FeMn2Ni in P4/mmm by r2SCAN -> N(E) within ~0.2 eV of E_F 1.260 states/eV per atom, Fermi velocity averaged over the Fermi surface 2.828 10⁵ m/s